First-principles data

LaRhAl4Si2 (P4/mmm), In substituting for Al, 1 in 16
functional: SOGGA11
DOS near E$_{F}$ (about ±0.4 eV): 0.316 states/eV per atom

4H-NbSe$_{2}$
functional: DFT (r2SCAN)
DOS near E$_{F}$ (about ±0.4 eV): 0.723 states/eV per atom

Sn$_{7}$Ti$_{10}$ (No. 162), substitutional Sc on the Ti site (Sc$_\text{Ti}$) (14-fold site), 1/20 substitution
functional: r²SCAN+SOC
DOS near E$_{F}$ (about ±0.4 eV): 0.830 states/eV per atom

In$_{2}$Mg$_{6}$N (No. 225)
functional: TM
DOS near E$_{F}$ (about ±0.4 eV): 0.403 states/eV per atom

Ti2WCo9 (R3m), neutral Ti-on-Co antisite (site 1 of 3), 36-atom cell
functional: DFT (PBEsol)
DOS near E$_{F}$ (about ±0.4 eV): 1.166 states/eV per atom

Cu3Au-type Cu$_{3}$Pt, substitutional Pb on the Pt site (Pb$_\text{Pt}$), 1/8 substitution
functional: HSE12s
DOS near E$_{F}$ (about ±0.4 eV): 0.188 states/eV per atom

Co$_{2}$Ni (No. 141)
functional: DFT (r2SCAN)
DOS near E$_{F}$ (about ±0.4 eV): 0.865 states/eV per atom
spin polarisation near the Fermi level: -68.87 %
maximum atom-resolved spin moment: 1.994 μ_B

CoIr$_{10}$Ni (No. 8)
functional: DFT (PBEsol)
DOS near E$_{F}$ (about ±0.4 eV): 1.298 states/eV per atom
spin polarisation near the Fermi level: -1.11 %
maximum atom-resolved spin moment: 1.440 μ_B
excess enthalpy over a mechanical mixture of Amm2 Ir$_{5}$Co and Amm2 Ir$_{5}$Ni: 2.059 meV/atom

Cr$_{8}$GaTa$_{3}$ (No. 156), neutral Ta vacancy (V$_\text{Ta}$) (next to 12 Cr, 3 Ga and 1 Ta), supercell of 36 atoms
functional: HSEsol
DOS near E$_{F}$ (about ±0.4 eV): 0.604 states/eV per atom

NiRh$_{3}$ (No. 47)
functional: DFT (PBEsol)
DOS near E$_{F}$ (about ±0.4 eV): 1.556 states/eV per atom

CuGe$_{4}$Pt$_{3}$Y$_{2}$ (No. 21), substitutional Ir on the Pt site (Ir$_\text{Pt}$) (4-fold site), 1/9 substitution
functional: hybrid DFT (HSE06)
DOS near E$_{F}$ (about ±0.4 eV): 0.349 states/eV per atom

Ru4Co3NiAl8 (I4/mmm)
functional: DFT (PBEsol)
DOS near E$_{F}$ (about ±0.4 eV): 0.574 states/eV per atom
excess enthalpy over a mechanical mixture of P4/mmm RuCoAl$_{2}$ and P4/mmm RuNiAl$_{2}$: -5.603 meV/atom

Ir$_{2}$Pu (No. 227), neutral Pu vacancy (V$_\text{Pu}$), supercell of 24 atoms
functional: DFT (PBEsol)
DOS near E$_{F}$ (about ±0.4 eV): 2.058 states/eV per atom
spin polarisation near the Fermi level: 73.30 %
total spin magnetic moment of the cell: 31.67 μ_B
maximum atom-resolved spin moment: 4.684 μ_B

Fe3Co5 (P3m1), Au substituting for Co (site 1 of 5), 20% Au
functional: DFT (r2SCAN)
DOS near E$_{F}$ (about ±0.4 eV): 0.826 states/eV per atom
spin polarisation near the Fermi level: -66.82 %
maximum atom-resolved spin moment: 2.989 μ_B

AuInSb (No. 216), substitutional Bi on the Sb site (Bi$_\text{Sb}$), 1/8 substitution
functional: rev-vdW-DF2
DOS near E$_{F}$ (about ±0.4 eV): 0.542 states/eV per atom

Pt4Cu3Al3 (P3m1), neutral Pt vacancy (next to 4 Al and 4 Cu), 30-atom cell
functional: DFT (r2SCAN)
DOS near E$_{F}$ (about ±0.4 eV): 0.349 states/eV per atom

Te$_{4}$Ti$_{5}$ (No. 87), substitutional Pt on the Ti site (Pt$_\text{Ti}$) (12-fold site), 1/15 substitution
functional: SOGGA
DOS near E$_{F}$ (about ±0.4 eV): 0.891 states/eV per atom

HfSe$_{8}$TaZr$_{2}$ (No. 12), neutral Se vacancy (V$_\text{Se}$) (site 1 of 4), supercell of 24 atoms
functional: rVV10
DOS near E$_{F}$ (about ±0.4 eV): 0.387 states/eV per atom

P$_{2}$ScTi$_{3}$ (No. 107)
functional: DFT (PBEsol)
DOS near E$_{F}$ (about ±0.4 eV): 0.739 states/eV per atom

Al$_{2}$LaSi$_{2}$ (No. 164), neutral Al antisite on the Si site (Al$_\text{Si}$), supercell of 45 atoms
functional: r²SCAN+SOC
DOS near E$_{F}$ (about ±0.4 eV): 0.317 states/eV per atom

CuSiY (No. 47), neutral B at an interstitial site (B$_\text{i}$), supercell of 24 atoms
functional: hybrid DFT (HSE06)
DOS near E$_{F}$ (about ±0.4 eV): 0.366 states/eV per atom

AgCoCuNi$_{3}$Sn$_{2}$ (No. 6)
functional: DFT (r2SCAN)
DOS near E$_{F}$ (about ±0.4 eV): 0.612 states/eV per atom
spin polarisation near the Fermi level: -20.84 %
maximum atom-resolved spin moment: 1.712 μ_B

Ba$_{2}$Ga$_{4}$Pt$_{5}$ (No. 69), substitutional Al on the Ga site (Al$_\text{Ga}$), 1/12 substitution
functional: DFT (PBEsol)
DOS near E$_{F}$ (about ±0.4 eV): 0.376 states/eV per atom

MgPt$_{2}$Sc$_{3}$ (No. 26)
functional: r²SCAN+D3(BJ)
DOS near E$_{F}$ (about ±0.4 eV): 0.790 states/eV per atom